Simulation summary

Calculations on the band of the Si-N stretch of N bonded to two C, Hf and Si (mixed with the symmetric Si-C stretch of CH3 bonded to Si; one mode per cell) at the reacting site after the step O-H* + SiMe2(NMe2)2 → O-SiMe2(NMe2)* + HNMe2 on hydroxylated m-HfO₂(1̄11) with 2.3 terminal and 2.3 bridging OH groups per nm² (in-plane cell area of 1.3 nm²) with DFT-PBEsol (remark: the product may have lower forms) yield a mean bond distance of the stretching bonds of 1.830 Å.
Calculations on the reaction WF6 → WF5* + F* (dissociative adsorption) on clean α-quartz SiO₂(0001) with its dangling bonds closed by Si-O-Si linkages (in-plane supercell area of 1.44 nm²) with r2SCAN+rVV10 (remark: this method missed its lab check on barriers; another bond may react more easily; may be largely strain) yield a reverse activation barrier Ea,r of 0.08 eV.